Computed values

crystal, symmetry, functional, result, experimental value
rhombohedral CdK4Sb2, "R-3m, #166", "r²SCAN, of the electrons alone, at long wavelengths", birefringence δ 0.460; refr. index 2.205, -
tetragonal LuRb3F6, "I4/mmm, #139", "r²SCAN, of the electrons alone, at long wavelengths", birefringence δ 0.026; refr. index 1.390, -
tetragonal AlGaPt2Nb2, "P-4m2, #115", "HSE06, of the electrons alone, at long wavelengths", birefringence δ 0.013; refr. index 4.590, -
Lu2CCl2, R-3m, "r²SCAN, of the electrons alone, at long wavelengths", birefringence δ 0.780; refr. index 2.550, -
orthorhombic AuK2P, "Cmcm, #63", "r²SCAN, of the electrons alone, at long wavelengths", birefringence δ 0.799; refr. index 2.512, -
orthorhombic ZnOHBr, "Pna21, #33", "r²SCAN, of the electrons alone, at long wavelengths", birefringence δ 0.074; refr. index 1.761, -
trigonal Au3RbSe2, "P-3m1, #164", "r²SCAN, of the electrons alone, at long wavelengths", birefringence δ 0.391, -
Sb2O3, Fd-3m, "r²SCAN, of the electrons alone, at long wavelengths", birefringence δ 0.000; refr. index 2.100, "refractive index 2.087 (senarmontite, at 589 nm); Sb2O3 (valentinite, Pccn): size of the birefringence 0.17 (single crystal)"
orthorhombic AuKO2, "Pmmm, #47", "r²SCAN, of the electrons alone, at long wavelengths", birefringence δ 0.731; refr. index 2.062, -
orthorhombic PbO, "Pnma, #62", "r²SCAN, of the electrons alone", birefringence δ 0.235; refr. index 2.581, "PbO (litharge, P4/nmm): refractive index 2.61 (average index); PbO (phase not stated): size of the birefringence 0.13"
orthorhombic LuOI, "Cmcm, #63", "r²SCAN, of the electrons alone", birefringence δ 0.243; refr. index 1.923, -
triclinic CdSbS3, "P-1, #2", "r²SCAN, of the electrons alone, at long wavelengths", birefringence δ 0.324; refr. index 3.120, -
Ho4O5Cl2, R-3m, "r²SCAN, of the electrons alone, at long wavelengths", birefringence δ 0.094; refr. index 1.912, -
monoclinic WSb2O6, "P21/c, #14", "r²SCAN, of the electrons alone, at long wavelengths", birefringence δ 0.210; refr. index 2.520, "WSb2O6 (tungstibite, P21212): refractive index 2.285 (single crystal, at 589 nm, least principal value)"
rhombohedral Mg2CuSbS4, "R3m, #160", "r²SCAN, of the electrons alone, at long wavelengths", birefringence δ 0.244; refr. index 3.031, -
orthorhombic Na3N6F, "Immm, #71", "HSE06, of the electrons alone, at long wavelengths", birefringence δ 0.293; refr. index 1.482, -